Relaxed structures from a DFT study of B on Al's site at the Al core of the 90° Shockley partial in AlAs (F-43m)

They can include metastable forms and reference structures, such as a clean host or a free molecule. Learned potentials proposed many of the starting structures, and made any amorphous part.

The defect in the dipole's cell (Al287As288B), relaxed in r2SCAN:
576
Lattice="19.6482 -19.728 0.0167 22.0094 19.728 -0.0284 0 0 16.0645" pbc="T T T"
Al 22.731 -16.02 0.02
As 15.68 -13.555 0.013
As 22.633 -13.561 0.01
Al 18.009 -12.732 0.015
As 10.99 -10.26 0.027
As 17.98 -10.268 0.009
Al 20.304 -9.45 0.007
As 20.343 -6.987 0.006
As 27.231 -7.009 0
Al 22.664 -6.166 0.002
Al 29.54 -6.224 0.021
Al 8.607 -6.1 0.013
As 29.607 -3.753 0.017
As 36.281 -3.8 -0.007
As 22.796 -3.7 -0.002
As 8.504 -3.638 0.004
Al 3.828 -2.854 0.014
Al 18.211 -2.869 -0.003
As 3.494 -0.404 0.045
Al 1.137 0.42 0.002
Al 7.919 0.412 0.004
As 35.474 2.834 0.012
As 7.609 2.881 0.006
As 21.192 2.874 -0.009
Al 23.52 3.715 -0.009
Al 37.801 3.711 -0.01
As 30.651 6.122 0.04
As 16.746 6.192 0.002
As 23.634 6.175 -0.003
Al 19.043 6.999 -0.003
Al 25.963 6.995 0.004
Al 32.989 6.979 0.007
As 12.153 9.412 -0.014
As 19.066 9.452 0.004
As 26.001 9.459 0.001
Al 14.455 10.208 0.026
Al 21.367 10.285 -0.004
Al 28.327 10.29 0.012
As 21.329 12.747 -0.008
As 28.301 12.757 -0.003
Al 16.721 13.478 -0.003
Al 23.637 13.576 -0.01
As 23.523 16.036 -0.023
Al 18.888 16.829 -0.02
Al 30.634 3.639 0.1
As 14.431 12.657 0.073
Al 31.924 -3.023 0.231
Al 13.963 0.601 0.229
As 32.479 -0.612 0.747
Al 11.616 0.601 1.28
As 12.248 -3.562 1.84
As 34.783 -0.618 1.753
Al 12.189 -6.046 1.945
As 28.851 -0.474 1.942
Al 24.369 0.428 1.933
As 10.956 2.924 1.894
As 16.98 -16.843 2.016
Al 19.295 -16.015 2.022
As 19.177 -13.558 2.018
As 26.063 -13.528 1.997
Al 14.48 -12.755 2.023
Al 21.489 -12.737 2.018
As 14.477 -10.273 2.015
As 21.454 -10.278 2.012
As 28.338 -10.286 1.994
Al 23.765 -9.461 2.008
Al 30.653 -9.533 2.006
Al 9.827 -9.383 2.034
Al 16.815 -9.445 2.018
As 30.645 -7.096 2.014
As 16.858 -6.976 2.019
As 23.794 -7.001 2.007
As 9.837 -6.888 2.021
Al 19.197 -6.16 2.014
Al 26.101 -6.191 2.004
As 5.032 -3.668 2.033
As 19.333 -3.697 2.016
As 26.199 -3.726 1.999
Al 35.154 -3.051 2.019
Al 21.673 -2.864 2.003
Al 28.504 -2.936 2.016
Al 14.694 -2.814 1.978
As 15.258 -0.419 2.05
As 22.019 -0.412 1.983
Al 17.534 0.408 2.026
Al 39.341 0.434 1.968
As 4.216 2.869 2.009
As 17.757 2.868 1.997
As 24.692 2.879 1.989
Al 34.199 3.592 2.024
Al 20.061 3.703 2.002
Al 27.058 3.686 2.001
Al 6.477 3.755 1.986
Al 13.223 3.784 1.957
As 34.149 6.089 2.007
As 13.291 6.222 1.999
As 20.174 6.163 2.006
As 27.14 6.155 2.008
Al 8.714 6.999 1.952
Al 15.598 6.981 2.011
Al 22.483 7.001 2.006
As 15.612 9.426 2.03
As 22.521 9.463 2.006
As 29.515 9.458 2.022
Al 17.907 10.25 2.014
Al 24.838 10.294 2.008
As 17.871 12.706 2.016
As 24.811 12.758 2.002
Al 20.161 13.549 2.002
Al 27.133 13.598 2.009
As 20.046 16.01 1.989
Al 22.336 16.853 1.986
As 22.019 19.31 1.98
Al 32.936 -6.315 2.122
Al 7.357 -2.789 2.063
Al 4.648 0.426 2.062
Al 29.485 6.971 2.05
As 7.02 -0.343 2.163
As 31.765 2.786 2.156
As 32.895 -3.876 2.267
Al 31.08 0.414 2.478
As 11.768 -0.38 3.624
Al 11.197 -2.752 3.917
As 38.134 -0.42 3.922
Al 27.7 0.417 3.898
Al 35.75 0.419 3.889
Al 9.859 3.769 3.934
As 20.441 -16.853 4.032
Al 22.742 -16.024 4.039
As 15.681 -13.563 4.025
As 22.63 -13.568 4.028
Al 18.01 -12.739 4.026
Al 24.929 -12.747 4.024
As 10.988 -10.262 4.037
As 17.984 -10.277 4.021
As 24.888 -10.296 4.019
Al 20.307 -9.456 4.021
Al 27.191 -9.502 4.005
Al 13.315 -9.391 4.013
As 27.188 -7.06 4.013
As 20.347 -6.995 4.017
As 13.335 -6.901 3.988
Al 29.503 -6.345 4.021
Al 22.665 -6.173 4.016
Al 15.697 -6.118 4.023
Al 8.684 -5.994 4.04
As 29.494 -3.923 4.007
As 36.29 -3.773 4.049
As 15.8 -3.653 4.028
As 22.79 -3.71 4.01
As 8.71 -3.479 4.049
Al 3.8 -2.871 4.034
Al 18.184 -2.852 4.018
Al 25.106 -2.882 4.004
As 3.46 -0.419 4.034
As 25.399 -0.423 3.976
Al 1.138 0.423 4.008
Al 14.067 0.392 4.016
Al 20.914 0.42 4.023
As 28.211 2.842 4.032
As 14.316 2.862 3.953
As 21.205 2.875 4.007
As 35.455 2.861 4.011
As 7.555 3.005 4.013
Al 16.614 3.683 4
Al 23.533 3.712 4.001
Al 37.8 3.703 3.99
As 16.719 6.144 4.016
As 9.856 6.217 3.953
As 23.647 6.177 4.009
Al 12.153 7.006 4.002
Al 19.021 6.97 4.013
Al 25.976 7.006 4.014
Al 32.989 6.973 4.02
As 12.15 9.445 4.014
As 19.054 9.428 4.017
As 26.023 9.478 4.013
Al 14.464 10.201 4.045
Al 21.355 10.27 4.015
Al 28.354 10.328 4.023
As 21.318 12.731 4.011
As 28.362 12.814 4.012
Al 16.725 13.496 4.033
Al 23.624 13.561 4.009
As 23.503 16.019 3.999
Al 18.889 16.852 3.989
As 18.572 -0.41 4.073
As 30.646 6.117 4.083
As 14.451 12.639 4.09
Al 30.62 3.634 4.151
Al 31.704 -3.047 4.269
Al 8.029 0.605 4.292
As 31.189 -0.627 4.803
Al 10.359 0.598 5.358
As 28.876 -0.621 5.779
As 34.811 -0.481 5.926
Al 39.318 0.423 5.946
As 10.975 2.929 5.922
As 16.961 -16.851 6.03
Al 19.284 -16.025 6.04
As 19.169 -13.565 6.038
As 26.066 -13.534 6.047
Al 14.514 -12.716 6.031
Al 21.485 -12.747 6.039
As 21.447 -10.287 6.033
As 28.34 -10.283 6.014
As 14.492 -10.246 6.017
Al 23.758 -9.476 6.033
Al 30.649 -9.51 6.04
Al 9.828 -9.388 6.046
Al 16.828 -9.436 6.026
As 16.87 -6.974 6.018
As 23.779 -7.018 6.029
As 9.838 -6.893 6.048
Al 19.205 -6.159 6.023
Al 26.087 -6.222 6.024
Al 12.189 -6.052 6.019
As 26.16 -3.767 6.021
As 5.016 -3.693 6.034
As 19.34 -3.7 6.017
As 12.248 -3.566 6.013
Al 28.468 -3.043 6.005
Al 21.678 -2.868 6.019
Al 35.129 -2.947 6.038
As 22.03 -0.418 6.028
Al 24.349 0.44 6.004
As 4.215 2.872 6.036
As 17.74 2.864 6.013
As 24.675 2.889 6.018
Al 6.488 3.745 6.05
Al 13.261 3.721 5.971
Al 20.055 3.693 6.011
Al 27.028 3.709 6.018
As 13.289 6.175 5.996
As 20.17 6.156 6.02
As 27.131 6.173 6.029
As 34.196 6.167 6.026
Al 8.717 6.998 5.973
Al 15.591 6.967 6.027
Al 22.482 6.991 6.017
As 22.519 9.454 6.021
As 29.51 9.473 6.039
Al 17.909 10.236 6.027
Al 24.836 10.283 6.021
As 17.881 12.688 6.029
As 24.805 12.745 6.015
Al 20.163 13.555 6.017
Al 27.124 13.581 6.015
As 20.047 16.02 6.001
Al 22.338 16.861 6.007
As 22.028 19.321 5.992
As 30.643 -7.07 6.051
Al 32.945 -6.304 6.109
Al 7.329 -2.796 6.055
Al 14.661 -2.793 6.055
Al 4.493 0.413 6.088
Al 17.365 0.417 6.064
Al 34.275 3.702 6.052
Al 29.473 6.993 6.067
As 15.61 9.416 6.051
As 32.912 -3.862 6.197
As 6.769 -0.397 6.19
As 14.977 -0.346 6.167
As 31.943 2.837 6.174
Al 32.596 0.456 6.487
As 10.223 -0.412 7.654
Al 10.845 -2.784 7.936
Al 27.94 0.421 7.915
Al 35.964 0.4 7.888
Al 9.883 3.766 7.938
As 15.679 -13.554 8.043
As 22.637 -13.566 8.049
Al 18.008 -12.731 8.044
As 17.979 -10.267 8.039
As 24.906 -10.282 8.044
Al 27.21 -9.468 8.024
Al 13.326 -9.421 8.031
Al 20.303 -9.449 8.039
As 20.342 -6.987 8.036
As 27.231 -7.011 8.033
As 13.368 -6.949 8.005
Al 22.663 -6.165 8.034
Al 15.719 -6.144 8.029
As 29.607 -3.754 8.05
As 36.281 -3.798 8.026
As 15.852 -3.688 8.021
As 22.795 -3.7 8.03
Al 18.21 -2.868 8.029
Al 25.117 -2.867 8.022
As 18.558 -0.423 8.03
As 25.558 -0.418 7.951
As 38.267 -0.434 7.977
Al 20.883 0.422 8.015
As 35.473 2.834 8.043
As 7.632 2.876 8.033
As 21.189 2.875 8.026
As 28.242 2.863 8.004
As 14.402 3.012 8.005
Al 23.519 3.716 8.025
Al 37.799 3.712 8.021
Al 16.684 3.756 8.025
As 9.854 6.209 7.976
As 16.753 6.198 8.037
As 23.634 6.175 8.031
Al 12.16 6.978 8.005
Al 19.049 7.003 8.031
Al 25.963 6.995 8.038
Al 32.989 6.98 8.037
As 12.156 9.418 8.018
As 19.07 9.455 8.038
As 26.002 9.46 8.035
Al 21.37 10.288 8.03
Al 28.328 10.292 8.048
As 21.331 12.749 8.027
As 28.304 12.759 8.033
Al 16.722 13.48 8.03
Al 23.64 13.579 8.025
As 23.529 16.039 8.016
Al 18.888 16.83 8.013
As 20.438 -16.853 8.052
Al 22.74 -16.026 8.058
Al 24.938 -12.741 8.06
As 10.99 -10.259 8.055
Al 29.54 -6.225 8.054
Al 8.611 -6.099 8.065
As 8.517 -3.638 8.086
Al 3.834 -2.845 8.056
Al 1.134 0.421 8.07
Al 30.634 3.639 8.132
As 30.651 6.122 8.072
Al 14.457 10.212 8.059
As 14.432 12.66 8.106
As 3.488 -0.398 8.154
Al 7.968 0.416 8.184
Al 31.923 -3.024 8.263
Al 13.971 0.613 8.268
As 32.479 -0.613 8.776
Al 11.643 0.605 9.354
As 34.781 -0.619 9.784
As 12.266 -3.577 9.888
As 10.969 2.931 9.932
As 16.975 -16.841 10.048
Al 21.485 -12.735 10.05
As 14.476 -10.274 10.046
As 21.452 -10.276 10.044
As 28.335 -10.29 10.028
Al 23.763 -9.458 10.045
Al 30.651 -9.538 10.04
Al 16.814 -9.445 10.049
As 30.643 -7.1 10.048
As 16.858 -6.976 10.05
As 23.792 -6.999 10.04
Al 19.196 -6.16 10.045
Al 26.1 -6.191 10.037
Al 12.198 -6.058 9.986
As 19.333 -3.697 10.047
As 26.199 -3.726 10.031
Al 21.672 -2.863 10.034
Al 28.504 -2.937 10.048
Al 14.704 -2.82 10.014
As 28.851 -0.475 9.974
As 22.018 -0.411 10.016
Al 24.369 0.429 9.965
Al 39.321 0.435 10.003
As 4.229 2.867 10.049
As 17.757 2.866 10.038
As 24.692 2.879 10.022
Al 20.061 3.703 10.039
Al 27.058 3.686 10.034
Al 13.23 3.793 9.988
As 34.148 6.088 10.037
As 13.292 6.228 10.032
As 20.176 6.164 10.041
As 27.14 6.156 10.042
Al 8.71 6.995 9.984
Al 15.6 6.983 10.044
Al 22.485 7.005 10.04
As 22.528 9.47 10.04
Al 17.908 10.25 10.047
Al 24.846 10.307 10.041
As 17.87 12.706 10.049
As 24.828 12.776 10.036
Al 20.161 13.549 10.036
Al 27.152 13.631 10.042
As 20.043 16.008 10.022
Al 22.332 16.854 10.02
As 21.989 19.307 10.021
Al 19.29 -16.011 10.054
As 19.172 -13.554 10.05
As 26.083 -13.594 10.057
Al 14.479 -12.756 10.053
Al 9.831 -9.393 10.068
As 9.847 -6.902 10.059
As 5.07 -3.622 10.072
Al 35.152 -3.052 10.051
As 15.227 -0.419 10.112
Al 17.512 0.405 10.072
Al 34.197 3.591 10.054
Al 6.521 3.665 10.066
Al 29.485 6.97 10.084
As 15.612 9.428 10.063
As 29.516 9.457 10.056
Al 32.933 -6.316 10.156
Al 7.401 -2.712 10.158
Al 4.723 0.436 10.154
As 31.764 2.785 10.187
As 32.893 -3.877 10.299
As 7.174 -0.227 10.466
Al 31.081 0.413 10.509
As 11.678 -0.36 11.675
Al 11.204 -2.753 11.95
Al 27.702 0.416 11.929
Al 35.74 0.419 11.922
As 24.888 -10.304 12.049
Al 27.189 -9.503 12.038
Al 13.318 -9.397 12.048
As 27.187 -7.061 12.045
As 20.346 -6.994 12.048
As 13.341 -6.909 12.026
Al 22.663 -6.168 12.046
As 29.494 -3.924 12.04
As 22.79 -3.706 12.041
Al 25.106 -2.881 12.036
As 25.401 -0.423 12.006
As 38.118 -0.423 11.955
Al 1.121 0.431 12.031
As 14.304 2.862 11.987
As 21.206 2.875 12.041
As 35.451 2.861 12.043
Al 16.607 3.68 12.037
Al 23.534 3.713 12.034
Al 37.795 3.704 12.022
Al 9.849 3.755 11.964
As 9.837 6.2 11.985
As 23.648 6.179 12.042
Al 12.141 6.987 12.038
Al 19.018 6.969 12.047
Al 25.977 7.009 12.046
As 12.142 9.43 12.048
As 26.025 9.483 12.045
Al 21.356 10.272 12.047
As 21.322 12.733 12.043
As 28.366 12.822 12.045
Al 23.628 13.568 12.04
As 23.508 16.025 12.029
Al 18.883 16.849 12.02
As 20.439 -16.846 12.06
Al 22.741 -16.017 12.064
As 15.677 -13.563 12.057
As 22.628 -13.563 12.057
Al 24.933 -12.757 12.05
Al 18.005 -12.737 12.057
As 10.992 -10.27 12.07
As 17.981 -10.275 12.053
Al 20.304 -9.455 12.052
Al 29.502 -6.347 12.054
Al 15.702 -6.123 12.057
Al 8.693 -6.012 12.074
As 36.285 -3.777 12.082
As 15.806 -3.658 12.064
As 8.744 -3.505 12.087
Al 3.803 -2.854 12.063
Al 18.187 -2.855 12.053
As 3.436 -0.411 12.054
As 18.572 -0.412 12.107
Al 14.001 0.401 12.069
Al 20.913 0.421 12.056
As 7.608 2.768 12.09
As 28.212 2.842 12.064
As 16.714 6.14 12.05
As 30.647 6.114 12.115
Al 32.991 6.967 12.053
As 19.054 9.427 12.05
Al 14.457 10.193 12.078
Al 28.355 10.333 12.056
As 14.446 12.632 12.123
Al 16.72 13.491 12.065
Al 30.62 3.632 12.183
Al 31.704 -3.048 12.302
B 7.984 0.668 12.356
As 31.19 -0.627 12.835
Al 10.037 0.596 13.208
As 28.877 -0.621 13.811
As 6.864 -0.261 13.924
As 10.916 2.854 13.94
As 28.337 -10.287 14.046
As 12.251 -3.564 14.045
Al 28.468 -3.043 14.037
Al 7.356 -2.725 14.026
As 34.809 -0.482 13.962
Al 24.353 0.44 14.034
Al 39.306 0.423 13.974
As 17.736 2.862 14.046
As 24.677 2.889 14.049
Al 13.208 3.677 13.997
Al 20.053 3.693 14.044
Al 27.029 3.709 14.05
As 13.267 6.14 14.03
Al 8.713 6.994 14.008
Al 22.483 6.995 14.049
As 24.818 12.762 14.046
Al 20.159 13.551 14.048
Al 27.14 13.609 14.047
As 20.042 16.016 14.031
Al 22.333 16.86 14.033
As 22.011 19.319 14.01
As 16.956 -16.851 14.06
Al 19.279 -16.022 14.068
As 19.164 -13.563 14.068
As 26.073 -13.567 14.056
Al 14.514 -12.718 14.066
Al 21.479 -12.744 14.067
As 21.444 -10.284 14.063
As 14.493 -10.249 14.053
Al 23.754 -9.468 14.054
Al 30.646 -9.515 14.073
Al 9.832 -9.397 14.079
Al 16.829 -9.438 14.061
As 30.642 -7.074 14.083
As 16.872 -6.977 14.053
As 23.777 -7.012 14.056
As 9.846 -6.906 14.079
Al 32.943 -6.307 14.142
Al 19.206 -6.16 14.056
Al 26.086 -6.22 14.055
Al 12.193 -6.052 14.051
As 26.16 -3.766 14.053
As 5.042 -3.65 14.06
As 19.343 -3.703 14.05
Al 21.68 -2.868 14.051
Al 35.128 -2.948 14.071
Al 14.663 -2.796 14.089
As 22.036 -0.419 14.056
Al 4.524 0.439 14.055
Al 17.359 0.415 14.093
As 4.21 2.889 14.06
Al 6.504 3.703 14.059
Al 34.275 3.701 14.086
As 20.171 6.157 14.052
As 27.132 6.173 14.06
As 34.196 6.165 14.061
Al 15.572 6.948 14.059
Al 29.474 6.992 14.098
As 15.601 9.401 14.082
As 22.524 9.46 14.053
As 29.511 9.471 14.069
Al 17.901 10.227 14.058
Al 24.842 10.294 14.052
As 17.877 12.681 14.06
As 32.911 -3.864 14.23
As 14.967 -0.348 14.192
As 31.943 2.836 14.207
Al 32.596 0.456 14.522
As 10.185 -0.388 15.595
Al 10.821 -2.758 15.943
Al 27.941 0.422 15.947
Al 35.966 0.4 15.923
As 13.368 -6.947 16.039
As 18.57 -0.425 16.049
As 25.559 -0.418 15.983
As 38.27 -0.434 16.012
Al 20.891 0.421 16.042
As 28.242 2.863 16.036
As 14.382 3.003 16.03
Al 9.866 3.753 15.955
As 9.849 6.199 16.008
Al 12.154 6.97 16.037
As 20.434 -16.855 16.076
Al 24.931 -12.727 16.055
As 24.903 -10.272 16.059
Al 27.21 -9.467 16.054
Al 13.326 -9.42 16.065
Al 15.719 -6.144 16.062
As 15.851 -3.688 16.055
Al 25.117 -2.867 16.054
Al 16.668 3.75 16.053
